crystal & space group & method & density of electronic states at εF [per eV per atom] \\
\hline
tetragonal VMnB4 & I-4m2 & DFT-r2SCAN & 0.38 \\
C6HN2OS4 & Fdd2 & r²SCAN+rVV10 & 0.29 \\
tetragonal Ir2HfGa & I4/mmm & DFT-r2SCAN & 0.20 \\
orthorhombic Nb2Rh3Pt & Cmmm & DFT-r2SCAN & 0.77 \\
SrAu3Ga5 & Cmcm & DFT-r2SCAN & 0.26 \\
rhombohedral Ni3ZrS3 & R-3 & DFT-r2SCAN & 0.23 \\
trigonal Ca2Ni4GeSi & P-3m1 & DFT-r2SCAN & 0.54 \\
orthorhombic Ti3VNi2 & Pmma & DFT-r2SCAN & 0.86 \\
orthorhombic Sr2Pd5As3 & Ibam & DFT-r2SCAN & 0.58 \\
tetragonal Pd4Pt5Sn4 & I4/m & DFT-r2SCAN & 0.40 \\
tetragonal TaVPt6 & P4/mmm & DFT-r2SCAN & 0.32 \\
tetragonal LaAu3Ga4 & P4/mmm & DFT-r2SCAN & 0.43 \\
orthorhombic La6Zn5Al & Cmmm & DFT-r2SCAN & 1.00 \\
orthorhombic Sc6Mg2Fe & Amm2 & DFT-r2SCAN & 0.93 \\
gamma2-CoZn13 & - & DFT-r2SCAN & 0.18 \\
rhombohedral Zr3PdZn8 & R3m & DFT-r2SCAN & 0.33 \\
MgRu2Sn & P4/mmm & DFT-r2SCAN & 0.91 \\
monoclinic SrZnAl & C2/m & DFT-r2SCAN & 0.54 \\
cubic Ir7Pt & Fm-3m & DFT-r2SCAN & 1.00 \\
tetragonal ScMg4Pd15 & P4/mmm & DFT-r2SCAN & 0.88 \\
orthorhombic La2Mg3Ag4 & Cmce & DFT-r2SCAN & 0.71 \\
Sc10As3Se3 & P-62m & DFT-r2SCAN & 0.47 \\
tetragonal MnFe8 & I4/mmm & DFT-r2SCAN & 0.70 \\
MoCrP2 & Imm2 & DFT-r2SCAN & 0.39 \\
Ba2Au3In4Bi & P-4m2 & DFT-r2SCAN & 0.38 \\
rhombohedral Ba2Pt3RhO12 & R-3m & DFT-r2SCAN & 0.26 \\
monoclinic Sr5Pd2Zn5 & C2/m & DFT-r2SCAN & 0.56 \\
orthorhombic V3W2Mo3 & Immm & DFT-r2SCAN & 0.51 \\
trigonal Ba3YZr2O9 & P-3m1 & DFT-r2SCAN & 0.38 \\
monoclinic La3Cu2Sn4 & C2/m & DFT-r2SCAN & 0.35 \\
orthorhombic TiNbB2 & Amm2 & DFT-r2SCAN & 0.40 \\
tetragonal Ba3SrZn2 & P4mm & r²SCAN+rVV10 & 0.89 \\